cubic InAs (F-43m) ((111)[11-2] shear test under a steady hydrostatic tensile preload of 2 GPa, otherwise free to deform, stress and strain zeroed after preloading) was studied in DFT-r2SCAN, where its distance between the In-As neighbours that the load stretches most (at 0% shear strain) equals 2.679 Å, its distance between the In-As neighbours that the load stretches most (at 1.4% shear strain) equals 2.680 Å, its distance between the In-As neighbours that the load stretches most (at 3.5% shear strain) equals 2.681 Å, its distance between the In-As neighbours that the load stretches most (at 7% shear strain) equals 2.684 Å, its distance between the In-As neighbours that the load stretches most (at 10.5% shear strain) equals 2.689 Å and its distance between the In-As neighbours that the load stretches most (at 14% shear strain) equals 2.696 Å.